When gaseous Hf(O)H⁻ (singlet, anion of: hydridooxohafnium) is calculated with ωB97X-D3(BJ), the hafnium–oxygen distance is 1.768 Å, the hafnium–hydrogen distance is 1.937 Å and the hydrogen–hafnium–oxygen angle is 109 degrees. When rutile-phase TiO2 containing 1 Al in place of Ti and 1 F in place of O per 8 formula units (lowest arrangement found, (101) film clamped to the lattice of SnO2, space group P1, the ideal rutile cell's axes) is calculated with LDA (remark: the same calculation in PBEsol on the r2SCAN+rVV10 structure missed its lab check; for one orientation of the dopants), the ε_∞,aa is 5.83, the optical dielectric constant along the b axis is 5.80 and the optical dielectric constant along the c axis is 7.12. When the reaction [Al(NH2OH)(H2O)5]³⁺ ⇌ [Al(NH2OH)(OH)(H2O)4]²⁺ + H⁺ in aqueous solution (ligand, in any protonation state: hydroxylamine) is calculated with PBE0-D3(BJ)/SMD//B3LYP-D4 with 12 explicit outer waters (remark: the same calculation in ωB97M-V/SMD missed its lab check; the method's mean absolute error on like measurements is 2.2 log units), the −log₁₀ K_a (T = 25 °C) is 4.7. We ran PBEsol on perovskite BaTiO3 with 1 Ti replaced by Y and 1 O by F in a supercell of 8 formula units (lowest arrangement found, stress-free, space group P1, pseudocubic axes a ≤ b ≤ c) (remark: the same calculation in r2SCAN+rVV10 missed its lab check; the cell is polar, so this may be a frozen ferroelectric's response) and found that its a-axis soft-mode frequency is 143 cm^-1, its soft-mode frequency along the b axis is 146 cm^-1, its c-axis soft-mode frequency is 138 cm^-1, its fraction of the a-axis ionic permittivity due to the soft mode is 0.24, its proportion of the ionic dielectric response along b arising from the soft phonon is 0.27 and its proportion of the ionic dielectric response along c arising from the soft phonon is 0.21.